crystal	system	method	remark	metastable (3-/4-) charge transition level above the VBM [eV]	metastable (3-/4-) charge transition level below the CBM [eV]
m-hafnium(IV) oxide	Sr_{Hf}-Mg_{Hf} pair	hybrid DFT (HSE06)	Mg_Hf–Sr_Hf(-4) may not be converged	2.29	3.40